We ran DFT (r2SCAN) on Cu3InO2 (Cmme) and found that its atomic volume is 15.1 Å^3/atom.
When BaTiO3 (Amm2) (-1.5% uniaxial strain along [001]) is calculated with DFT-PBEsol, the calculated band gap E_g is 2.01 eV. Experimentally, unstrained BaTiO3 (P4mm) has a band gap of 3.25 eV.
When LaYLu2O6 (P4/mmm) is calculated with DFT-PBEsol, the hole effective mass m_h* harmonically averaged over directions is 0.792 m0.
We ran GFN1-xTB (tight binding) on GeSi3 (P-4m2) (-4.5% isotropic strain within the (001) plane) and found that its atomic volume is 21.5 Å^3/atom.
When AlGa2As3 (P3m1) (-1.5% isotropic strain within the (0001) plane) is calculated with DFT-PBEsol, the hole effective mass m_h* harmonically averaged over directions is 0.132 m0, the E(ε) − E(0) is 5.565 meV atom⁻¹ and the mean in-plane normal stress in the tension-positive convention is -2.553 GPa.
When L21 InAu2Yb (under biaxial strain of +1.5% in the (111) plane, other dimensions fixed) is calculated with LDA (VWN), the N(E) within ~0.2 eV of E_F is 1.183 states/eV per atom and the Fermi-surface average of v_F is 3.374 10⁵ m/s.
We ran PBE+U on Mn3FeAg2O8 (Pmc2_1) and found that its total magnetic moment per atom is 1.07 μB/atom.
When Zn2SSe (P3m1) (-2.25% strain along [0001], no Poisson relaxation) is calculated with HSE06@PBE, the calculated lowest direct band-gap energy E_dir is 2.789 eV.